Calculated properties

- tetragonal NaCdPTe4 (space group I-4, No. 82): DFT (r2SCAN) formation energy -0.29 eV per atom
- tetragonal intermetallic CaIrRuSn2 (space group I-4m2, No. 119): RPA@r²SCAN formation energy -0.32 eV per atom